DFT results

When O3* dissociation to O2* + O* at the (111) surface of rhodium is calculated with optB88-vdW//rev-vdW-DF2 (remark: the same calculation in rev-vdW-DF2 missed its lab check; it probably has a faster way to split; no saddle, as the path falls straight to the products; a reactant or product has no intact minimum), the energy of the proposed path's top relative to the gas-phase reactant is -2.83 eV.
When one HF molecule on free-standing monolayer h-BN with a triangular nine-atom hole (six B and three N) whose 9 rim atoms each carry one H is calculated with r2SCAN+rVV10 (remark: r2SCAN+rVV10 missed its lab check on the few such cases measured; a lower path may be missing), the barrier to pass through the sheet from its deepest physisorption well is 0.36 eV and the barrier from its well within the opening to the highest point of its way through is 0.36 eV.
We ran ωB97X-D3(BJ) on the transition state of the gas-phase reaction Hf(CH3)2Cp2 + cyclo[CH2SiH2CH2SiH2] → Hf(CH2SiH2CH2SiH2(cyclo[CHCHCHCHCH]))(CH3)2Cp (singlet path; second reactant: a molecular model of a carbosilane ring of two Si; surface modeled: a low-k organosilicate) (remark: another of the model's groups binds in the highest saddle, which may lie too low) and found that its C-Si Mayer bond order (additional bond between the two reactants) is 0.33 and its total Hirshfeld charge on the first reactant's atoms is -0.01 e.
We ran r2SCAN+rVV10 on MoSe2 (3 layers, stacked AbA BcB CaC) (site letters run upward, cations lowercase and anions uppercase, external field D/ε0 measured along the upward surface normal, nuclei fixed) (remark: not checked against measurements) and found that its calculated band gap at -2 V/nm is 1.102 eV, its calculated band gap at -1 V/nm is 1.202 eV, its calculated band gap at -0.4 V/nm is 1.207 eV, its calculated band gap at 0 V/nm is 1.199 eV, its calculated band gap at 0.4 V/nm is 1.181 eV and its calculated band gap at 1 V/nm is 1.106 eV.
When a substitutional P dopant (P_Ni) in fcc Ni is calculated with RPBE (remark: this method missed its lab check), the relaxation volume is -1.2 Å³, the slope of the formation energy with tensile biaxial strain in the (111) plane is 19 meV/% and the slope of the formation energy with tensile strain under uniaxial stress along [100] is 4 meV/%.
When the gas-phase dissociative ionization e⁻ + MoCl3(OMe) → MoCl3 + OCH3⁺ (rearranged) + 2 e⁻ is calculated with B2GP-PLYP-D3(BJ)//ωB97X-D3(BJ) (remark: not checked against measurements), the thermochemical threshold energy at 0 K is 10.61 eV.
When the reaction [C5H7O2]* + Mo(cht)(CO)3 → [C5H7O2]Mo(cht)(CO)2* + CO (Mo(cht)(CO)3 = tricarbonyl(cycloheptatriene)molybdenum) at a full inhibitor layer of acetylacetone (enol) (bound by Hacac + OH* → C5H7O2* + H2O; 3.6 per nm²), less one molecule per cell, on amorphous Al2O3 film surface with an areal OH density of 7.2/nm² (surface cell area 1.11 nm²) is calculated with r2SCAN+rVV10 (remark: one patch of a glass that a learned potential made; the slab has a lower form), the Bader charge of the reacting O atom at the transition state is -1.23 e, the Bader charge of the reacting Mo atom at the transition state is 1.44 e and the Bader charge of the reacting C atom at the transition state is 1.08 e.
We ran r2SCAN+rVV10 on single Pt atom on freestanding InSe monolayer with one Se vacancy in the top Se layer (remark: not checked against measurements; a trap on the path costs more to leave; from below, a trap on the path costs more to leave) and found that its barrier to pass through the sheet from where it lands (from above) is 2.23 eV and its barrier to pass through the sheet from where it lands (from below) is 0.49 eV.
We ran PBEsol ΔSCF on r2SCAN geometries on a defect pair of interstitial F and interstitial O (F_i–O_i) in zinc blende Si0.5Ge0.5 (F-43m) (an ordered alloy, charge +1, atom: F with 1 Si at 1.67 Å and 1 Ge at 2.11 Å, part of the defect) (remark: such values missed their lab check, which had only other elements; one k-point can split like atoms by about 0.3 eV) and found that its core-level F 1s binding-energy shift (relative to interstitial F at charge -1) is 2.93 eV.
We ran B3LYP-D4/C-PCM on the second transition state in the aqueous cleavage of the Ga-O bond of Ga(OH)2(H2O)-OGa(OH)2(H2O) (a cluster model of Ga2O3) by acetic acid (3 further explicit waters, etchant at 1 mol/L, a path on which the metal first binds the new group; at this point: Ga-O breaks) and found that its Ga-O distance (bond to the leaving group) is 2.916 Å and its magnitude of the imaginary frequency is 80 cm-1.
When the reaction Ge2H6(g) → Ge2H5* + H* (dissociative adsorption) at two top atoms that surface each other across a trough (bare Si and bare Si) on hydrogen-passivated silicon (110) surface outside the reaction site (1.25 nm² supercell) is calculated with rev-vdW-DF2//r2SCAN+rVV10 (remark: not checked against measurements), the adsorption energy before reaction (negative if bound) is -0.49 eV and the reaction energy (from the separated reactants to the product) is -2.63 eV.
We ran DFT-r2SCAN on a Ga atom (bonded to 4 O; 2.81 Å from the defect) at an O vacancy holding two H (charge 0; as two H on metals; the missing O was bonded to 2 In and 1 Ga; nearest metals In at 2.0 Å, Ga at 2.0 Å, In at 2.9 Å, Ga at 3.6 Å and Ga at 3.9 Å) in InGaZnO4 (amorphous) (remark: not checked against measurements; a learned potential made the glass; includes a lasting rearrangement of the glass; with the core hole its sign may differ) and found that its initial-state Ga 1s binding-energy shift (relative to its element's mean in the defect-free film) is 0.07 eV and its initial-state Ga 1s binding-energy shift (relative to the same atom without the defect) is -0.01 eV.
We ran ωB97X-D3(BJ) on TS(PtCl2(CO) + SiH2Cl2 → Pt(SiH2Cl)Cl3(CO), gas-phase oxidative addition) (reaction path with spin multiplicity 1) and found that its magnitude of the imaginary frequency is 101 cm-1 and its total Hirshfeld charge on the first reactant's atoms is -0.10 e.
When a wurtzite Al0.75Sc0.25N(0001) capacitor with short-circuited Ni(111) electrodes (monodomain ferroelectric 8 cation layers thick, fcc Ni strained to be commensurate with it, less abundant cation ordered into zigzag chains, sharp interfaces) is calculated with RPBE on r2SCAN+rVV10 geometries (remark: not checked against measurements), the out-of-plane electric field in the film (negative if it opposes the polarization) is 1.7 MV/cm.
When the gas-phase oxidative addition Ir(acac) + H2O → IrH(acac)(OH) (acac: acetylacetonate) is calculated with PBE0-D3(BJ)//ωB97X-D3(BJ) (remark: the same calculation in ωB97M-V missed its lab check on transition metals' reaction enthalpies), the reaction enthalpy at 298 K is -174.0 kJ/mol.
We ran B2GP-PLYP-D3(BJ)//ωB97X-D3(BJ) on the gas-phase dissociative ionization e⁻ + RhCp(CO)(PMe3) → RhCp(CO)⁺ + PMe3 + 2 e⁻ (remark: not checked against measurements) and found that its thermochemical threshold energy at 0 K is 9.79 eV.